Simulation summary

Within PBE+D3(BJ), the ordered AlP₀.₅As₀.₅(11-20) surface (R3m, no. 160) (9.9-Å-thick slab) (remark: doubtful: it includes the strain energy of another functional's geometry) is found to have a surface energy of 1.05 J/m2.

Within rev-vdW-DF2, the SnZrSr₂O₆(100) surface (P4/mbm, no. 127) (8.7-Å-thick slab) (remark: doubtful: it includes the strain energy of another functional's geometry) is found to have a surface energy of 1.31 J/m2.

Within DFT-PBE, the ZnMnSe₂(11-20) surface (P3m1, no. 156) (8.1-Å-thick slab) (remark: doubtful: it includes the strain energy of another functional's geometry) is found to have a surface energy of 0.29 J/m2.

Within WC, the Sn₄Pt(110) surface (Ccce, no. 68) (11.2-Å-thick slab) (remark: doubtful: it includes the strain energy of another functional's geometry) is found to have a surface energy of 0.74 J/m2.

A (001) slab of baddeleyite (zirconia) (5.2-Å-thick slab) was studied in SevenNet-l3i5+D3(BJ) (machine-learned potential), where its surface energy equals 1.37 J/m2. In the lab, ZrO2 (monoclinic, P21/c) shows a mean surface energy of 3.4 J/m² (surface enthalpy, anhydrous surface, averaged over facets, calorimetry on nanoparticles).

Within PW91, a (0001) slab of quartz (silica) (P3₁21, no. 152) (11.0-Å-thick slab) (remark: doubtful: it includes the strain energy of another functional's geometry) is found to have a surface energy of 2.17 J/m2. Experiment gives SiO2 (quartz, P3121) a mean surface energy of 0.78 J/m² (powder).

Within PW91, the WGeSi(001) surface (Cmcm, no. 63) (9.2-Å-thick slab) (remark: doubtful: it includes the strain energy of another functional's geometry) is found to have a surface energy of 1.81 J/m2.

Within DFT (LDA), the Al₂NiMn(110) surface (P4/mmm, no. 123) (9.9-Å-thick slab) (remark: doubtful: it includes the strain energy of another functional's geometry) is found to have a surface energy of 2.20 J/m2.

the ordered In₀.₅Al₀.₅As₀.₅Sb₀.₅(11-20) surface (R3m, no. 160) (4.4-Å-thick slab) was studied in SCAN (remark: doubtful: it includes the strain energy of another functional's geometry), where its surface energy equals 0.50 J/m2.

Within DFT-r2SCAN, the Hf₃CN₂(110) surface (I4/mmm, no. 139) (9.2-Å-thick slab) is found to have a surface energy of 1.66 J/m2.

Within PET-OMat-S (machine-learned potential), the B1 scandium nitride(001) surface (8.9-Å-thick slab) is found to have a surface energy of 1.16 J/m2.

Within PBE+D3, the wurtzite copper hydride(10-10) surface (4.9-Å-thick slab) (remark: doubtful: it includes the strain energy of another functional's geometry) is found to have a surface energy of 1.02 J/m2.

the cubic zirconium nitride(001) surface (9.1-Å-thick slab) was studied in BLYP (remark: doubtful: it includes the strain energy of another functional's geometry), where its surface energy equals 1.08 J/m2.

Within PET-MAD-S 1.6 (machine-learned potential), the ordered Ta₀.₅Nb₀.₅Te₄(100) surface (P422, no. 89) (19.9-Å-thick slab) is found to have a surface energy of 0.06 J/m2.

Within SevenNet-0 (machine-learned potential), the B2 MnNi(110) surface (Pm-3m, no. 221) (4.1-Å-thick slab) is found to have a surface energy of 1.68 J/m2.

The (100) surface of HfGeO4 (Cmmm) (9.8 Å film) was studied in optB86b-vdW (remark: doubtful: it includes the strain energy of another functional's geometry), where its surface energy equals 1.29 J/m2.

Within MACE-MPA-0 (machine-learned potential), the Ti₂CO(11-20) surface (R-3m, no. 166) (9.0-Å-thick slab) is found to have a surface energy of 2.65 J/m2.

the ordered NiGe₀.₅Si₀.₅(010) surface (Pmn2₁, no. 31) (16.2-Å-thick slab) was studied in SevenNet-0 (machine-learned potential), where its surface energy equals 1.31 J/m2.

Within DFT-PBEsol, the bcc iron(111) surface (Im-3m, no. 229) (5.7-Å-thick slab) (remark: doubtful: it includes the strain energy of another functional's geometry) is found to have a surface energy of 3.42 J/m2. Measurements on Fe (δ, Im-3m) find a mean surface energy of 2.22 J/m² (high temperature, near melting point).

Within DFT-PBE, the Al₂GaPAs₂(010) surface (Imm2, no. 44) (18.0-Å-thick slab) is found to have a surface energy of 0.74 J/m2.

the FeSr₂O₄(001) surface (I4/mmm, no. 139) (18.7-Å-thick slab) was studied in PET-OMat-S (machine-learned potential), where its surface energy equals 0.52 J/m2.

Within DFT (LDA), the RhLaGe₃(100) surface (I4mm, no. 107) (4.4-Å-thick slab) (remark: doubtful: it includes the strain energy of another functional's geometry) is found to have a surface energy of 1.29 J/m2.

Within DFT-PBEsol, the B2 RhSc(110) surface (Pm-3m, no. 221) (11.3-Å-thick slab) is found to have a surface energy of 1.79 J/m2.

Within DFT-r2SCAN, the ordered CoSi₀.₂₅Ge₀.₇₅(010) surface (Cm, no. 8) (3.6-Å-thick slab) (remark: doubtful: it includes the strain energy of another functional's geometry) is found to have a surface energy of 1.74 J/m2.